At the transition-state theory on HSE06-D3(BJ)//r2SCAN+rVV10 with a CCSD(T) cluster correction level, the reaction Si(SiH3)4(g) + H* → Si(SiH3)3* + SiH4(g) (exchange with a surface group; the two bonds swap partners) at a surface Si atom on H-passivated Si(001)-2×1 (cell area 2.36 nm²) (remark: not checked against measurements) shows a log10 surface reaction rate constant (s⁻¹, from the adsorbed state, 400 °C) of -9.2, a log10 surface reaction rate constant (s⁻¹, from the adsorbed state, 600 °C) of -4.3, a log10 surface reaction rate constant (s⁻¹, from the adsorbed state, 800 °C) of -1.2 and a log10 surface reaction rate constant (s⁻¹, from the adsorbed state, 1000 °C) of 0.9. At the RPBE on r2SCAN geometries level, Sb diffusion by exchange with a vacancy in HfN in Fm$\bar{3}$m (substitutional on the Hf site, paired with V_Hf) (remark: not checked against measurements) shows a binding energy of the solute–vacancy pair (positive values mean binding) of 0.30 eV. At the DD-r2SCAN level, Si on the Al site complexed with Zn on the Al site (SiAl–ZnAl) in w-AlN (lowest-energy structure taken separately for each charge) (remark: not checked against measurements) shows a relaxation volume in charge state 0 of 0.1 Å^3, a rate of change of formation energy with (001) in-plane biaxial tensile strain at charge 0 of 8 meV/%, a strain sensitivity of the defect formation energy under [100] uniaxial tensile stress, signed minimum over orientations (q = 0) of -5 meV/% and a strain derivative of the defect formation energy for uniaxial stress along [100] (tensile strain positive), charge state 0, maximum over defect orientations of 7 meV/%. At the PBEsol level, Hf-doped wurtzite Al$_{0.75}$Sc$_{0.25}$N with Hf on 6.25% of cation sites and charge-compensating vacancies on 2.08% of cation sites ((0001) film with ε$_{xx}$ = ε$_{yy}$ = 0% in the film plane, one Al$_{32}$Sc$_{12}$Hf$_{3}$N$_{48}$ SQS supercell, all dipoles reversed together via the layered hexagonal structure) (remark: the same calculation in r2SCAN+rVV10 missed its lab check; real films switch at far lower fields) shows an intrinsic coercive field from the maximum slope of the switching path, forward of 16.7 MV/cm and an E$_{c}$,int from the path's maximum slope, backward direction of 16.2 MV/cm. According to PBEsol, hcp Ru (11$\bar{2}$2)[1$\bar{1}$00] symmetric tilt grain boundary containing Ag (area per solute atom of 0.95 nm²) (remark: only its sign in r2SCAN was checked against measurements) has a Rice-Wang embrittlement energy per solute atom, signed negative for embrittlers and positive for cohesion enhancers, solute at its lowest-energy site on either fracture surface of -1.86 eV. According to r2SCAN+rVV10, Cr substitution at Mo paired with a neighbouring H adatom, free-standing 2D 2H-MoSe$_{2}$ (remark: the same atoms are lower as another defect; not checked against measurements) has a formation energy when neutral (from bcc Cr, H2 gas and bcc Mo) of 1.89 eV. At the HSE06 level, S on the O site complexed with Na in an interstitial position (S$_{\mathrm{O}}$–Na$_{\mathrm{i}}$) in α-quartz SiO$_{2}$ in P3$_{2}$21 (lowest-energy structure taken separately for each charge) (remark: depends on the cell's size; not checked against measurements) shows a formation energy relative to the unstrained crystal at -1.5% hydrostatic volume strain, charge -1, Fermi energy at the valence band edge of 136 meV, a formation energy relative to the unstrained crystal at +1.5% hydrostatic volume strain, charge -1, Fermi energy at the valence band edge of -128 meV, an E$_{form}$(ε$_{biax}$ = -2%) − E$_{form}$(ε$_{biax}$ = 0), (001) plane, q = -1, E$_{F}$ = E$_{V}$ of 295 meV, an E$_{form}$(ε$_{biax}$ = +2%) − E$_{form}$(ε$_{biax}$ = 0), (001) plane, q = -1, E$_{F}$ = E$_{V}$ of -272 meV, a strain-induced shift in formation energy for the lowest-energy defect orientation, uniaxial stress along [100], -1% strain, q = -1, E$_{F}$ = E$_{VBM}$ of 38 meV and a strain-induced shift in formation energy for the lowest-energy defect orientation, uniaxial stress along [100], +1% strain, q = -1, E$_{F}$ = E$_{VBM}$ of -117 meV. At the harmonic transition-state theory on optB88-vdW//rev-vdW-DF2 level, Mo(PF$_{3}$)$_{4}$* → Mo(PF$_{3}$)$_{3}$* + PF$_{3}$* on Si-terminated Mo$_{5}$Si$_{3}$(110) (remark: the same calculation in rev-vdW-DF2 missed its lab check on barriers; no saddle was found on the path) shows a log10(k$_{1}$/s⁻¹), forward step, T = 200 °C of 3.0, a log10(k$_{1}$/s⁻¹), forward step, T = 300 °C of 4.7, a log10(k$_{1}$/s⁻¹), forward step, T = 400 °C of 5.9 and a log10 of the backward rate constant in site⁻¹ s⁻¹ at 300 °C and unit coverages of -3.1. At the r2SCAN+rVV10 level, Pt(MeCp)Me3 adsorbed on bare In0.5Ga0.5As(110) (coverage 0.69 per nm², intact) (remark: this method missed its lab check; partly dissociated, with a bond stretched by over 18%; the alloy is an ordered stand-in) shows an E$_{ad}$ (negative values indicate attraction to the surface) of -1.04 eV. According to ωB97M-V/SMD//B3LYP-D4, the wet-etch step in which HCl in water breaks the Ti-O bond of the TiO$_{2}$ cluster model Ti(OH)$_{3}$-OTi(OH)$_{3}$ (3 additional explicit water molecules, 1 M preassociated etchant, incoming ligand binds to the metal first) (remark: this method missed its lab check; includes the metal's uptake of water; the metal may hold too few waters; forms with a further bridge, which can be much lower, were left out) has a reactant-complex free energy at 25 °C, referenced to the free reactants of -38.2 kJ mol⁻¹, a free energy of the Ti–Cl bond-forming transition state TS1 relative to the isolated reactants at 25 °C of -22.8 kJ mol⁻¹, a Gibbs free energy of the intermediate (bond intact, new non-water ligand on the metal) relative to the separated reactants at 25 °C of -26.0 kJ mol⁻¹, a free energy of the second transition state (Ti–O bond breaking) relative to the isolated reactants at 25 °C of 5.9 kJ mol⁻¹ and a ΔG$_{PC}$ relative to isolated reactants (T = 25 °C) of -5.8 kJ mol⁻¹. At the LAK on r2SCAN geometries level, an O atom (bonded to 1 In and 2 Ga at 1.83 to 2.20 Å) in In-Ga-Zn oxide (amorphous, 1:4:1 metal atomic ratio) (defect-free, melt-quenched sample 6) (remark: such values missed their lab check; a learned potential made the glass) shows a C_Q(¹⁷O) of 4.82 MHz. At the rev-vdW-DF2 level, cluster of 4 Fe atoms on freestanding single-layer MoS$_{2}$ with one S vacancy per 16 top-layer S sites (putative global minimum, unreacted with the surface) (remark: the same calculation in r2SCAN+rVV10 missed its lab check; rests on an intact structure that is metastable against reacting with the surface) shows a formation energy per atom relative to the bulk metal of 1.44 eV and a per-atom atomisation energy of the adsorbed cluster into gas-phase atoms, leaving the clean slab of 3.59 eV. At the r2SCAN ΔSCF on r2SCAN+rVV10 geometries level, a surface Ge atom (bonded to 2 Cl, Si and Ge; 2.1 Å below the adsorbate-free surface's top heavy atom) beside intact adsorbed O2 on Cl-terminated Si$_{0.5}$Ge$_{0.5}$(100)-(2×1) (one Cl per dimer atom) (adsorbate coverage of 0.82 per nm²) (remark: one random arrangement of the alloy; a 3p hole stands in for the 3d one; at best metastable, as a reacted form is lower; a bond of the surface opens; less sure, as electrons probably drifted into a level that the hole pulls down) shows a binding energy E$_{b}$ of the germanium 3d5/2 level with respect to the vacuum level of the surface without adsorbates (calibrated to one measured line) of 36.52 eV, a XPS chemical shift of Ge 3d5/2 from the substrate component of 1.54 eV and a ΔBE_final(Ge 3d5/2) vs. substrate peak of 0.04 eV. At the r2SCAN+rVV10 level, layered hexagonal (held flat) GaN with Ca on 25% of the cation sites and Ge on 25% of the cation sites (stress-free, one quasi-random Ga24Ca12Ge12N48 cell) shows a Bader charge of Ga (average) of 1.64 e, a Bader charge of Ca (average) of 1.45 e, a Bader charge of Ge (average) of 2.01 e and a Bader charge of N (average) of -1.69 e. At the HSE06 level, an N dangling bond back-bonded to two Si with H added, near the interface of Si$_{3}$N$_{4}$ with the polar faces of GaN (2.7 Å into amorphous Si$_{3}$N$_{4}$ from interface 1 (Ga face, (0001), of GaN)) (remark: one site in one model; a lower structure may be missing; not checked against measurements) shows a H dissociation energy to an interstitial site 1.8 Å into a-Si$_{3}$N$_{4}$, midgap E$_{F}$ of GaN (positive if bound) of 0.31 eV and a H passivation (binding) energy vs. interstitial H at 1.8 Å depth in amorphous Si$_{3}$N$_{4}$, E$_{C}$ − E$_{F}$ = 0 in GaN, positive if bound of 0.31 eV. At the DD-PBE0 on HSE06 geometries level, Bi on the Si site (BiSi) in β-Si$_{3}$N$_{4}$ (Q = -2, S = 1/2, point group ~Cs) shows a total spin-up minus spin-down population of the Bi atoms of 0.49 electrons, a total spin-up minus spin-down population of the N atoms of 0.42 electrons and a total spin-up minus spin-down population of the Si atoms of 0.09 electrons.